| Compound | Symmetry | Theory | Computed widest gap near the Fermi level [eV] | Computed gap between filled and empty levels [eV] |
|---|---|---|---|---|
| BaSrS2O8 | P-3m1, #164 | DD-RSH-CAM | 9.949 | 9.949 |